Crystal; Symmetry; Theory; Volume per atom [Å^3/atom]
NiIrBaAs2; I-4m2; PBEsol; 20.1